DFT results

Calculations on Ni2PtPdGeSi [P4mm, tetragonal] with DFT-PBEsol (remark: without LO-TO splitting) yield a top zone-centre optical mode of 416 cm^-1. With vdW-DF3-opt1, we obtain for Re2W2TeSSe6 [Pm, monoclinic] (remark: doubtful: the cell and its end members may not have kept one structure) a ΔE_mix vs. Pmn21 WReSSe3 and Pmn21 WReTeSe3 of 3.227 meV per atom. Calculations on In2Zn3O6 [R3m, rhombohedral] with hybrid DFT (HSE06) yield a calculated minimum vertical band gap of 2.279 eV. As measured, In2Zn3O6 (lamellar, wurtzite-type ZnO slabs interspersed with InO3 lamella, R-3m) has a band gap of 2.6 eV. Calculations on In3BAsSb3 [Pm] with DFT (r2SCAN) yield a volume of 29 Å3/atom. With DFT-PBEsol, we obtain for SnGeSSe [Pmmn] (at 1.5 GPa) a largest Se–ligand distance in the first coordination shell of 2.886 Å and a volume change of -2.277 %. With hybrid DFT (HSE06), we obtain for RbScO2 [R-3m, rhombohedral] a median optical transition energy E_med of 10.43 eV. Calculations on ThCa2Te4 [Cmmm, orthorhombic] with DFT-PBEsol yield a Debye temperature derived from elastic moduli of 178.0 K. With DD-r2SCANH, we obtain for magnesium boronitride (Mg3BN3) [P4/mmm, tetragonal] ([001] axis strained uniaxially by -2.4%) a calculated minimum vertical band gap of 1.787 eV. With hybrid DFT (HSE06), we obtain for Cu2Hf [P6/mmm, hexagonal] (+2.25% biaxial strain in (0001), no Poisson relaxation) (remark: doubtful) a strain energy of 15.10 meV per atom. With DFT (LDA), we obtain for B3N2P [I-4m2] a me* of 0.42 m_0. With DFT (r2SCAN), we obtain for Pd2NiTi [P4/mmm, tetragonal] (at 6 gigapascals) (remark: without LO-TO splitting) a top zone-centre optical mode of 245 cm^-1. Calculations on SnMg2GeO6 [R3, rhombohedral] with DFT-PBEsol yield a static dielectric constant ε0 of 11.